formula  space group  method  Sr-site Vzz [×10²¹ V/m²]  Sr quadrupolar asymmetry parameter ηQ  modulus of the strontium nuclear quadrupole coupling e²Qq/h [MHz]  highest Sr NQR frequency [MHz]  Cd-site Vzz [×10²¹ V/m²]  Cd quadrupolar asymmetry parameter ηQ
SrCdAsH  P63mc  DFT-r2SCAN  -0.097  0.00  0.716  0.119  -2.31  0.00